Computed values

| formula | space group | functional | bulk modulus K [GPa] |
|---|---|---|---|
| MgNi3O4 | Pm-3m, cubic | r2SCAN+U | 201 |
| Pd2CuSn | P4/mmm | r2SCAN | 157 |
| FeMoO3 | R3c, rhombohedral | r2SCAN+U | 202 |
| Zn2InOF5 | Pmn2_1, orthorhombic | r2SCAN+rVV10 | 105 |
| CsKTi4V6O24 | R-3, rhombohedral | r2SCAN+U | 40 |
| SbBO4 | I41/amd | r2SCAN | 242 |
| Ti2Ta2PtC3 | P6_3/mmc, hexagonal | r2SCAN | 260 |
| Zn2CoMn9N12 | Fmmm, orthorhombic | r2SCAN | 233 |